| crystal | space group | system | functional | result |
|---|---|---|---|---|
| AlBP2 | P-4m2 | - | PET-OMAD-S (machine-learned potential) | lattice thermal conductivity (κxx + κyy + κzz)/3 at room temperature 94.73 W/m·K; κL perpendicular to c at room temperature 102.6 W/m·K; lattice thermal conductivity parallel to c (300 K) 79.07 W/m·K; κl,avg (300 K, no isotope scattering) 96.12 W/m·K |
| Ba2MnZn2As2O2 | I4/mmm, #139 | - | r2SCAN+rVV10 | electronic DOS in a window of about ±0.2 eV centered on the Fermi energy 0.054 states/eV per atom; spin polarization ratio near the Fermi energy 42.36 %; largest atomic spin magnetic moment 4.163 μ_B |
| Mg2BeHgZn2Te6 | C2, #5 | sheared by +4.5% between the [100] and [010] axes | LDA | calculated band gap Eg 1.01 eV |
| Ni3In2Sn | P6/mmm | - | SevenNet-0 (machine-learned potential) | minimum optical phonon frequency ω_min at the Γ point (imaginary modes negative) 47.22 cm^-1 |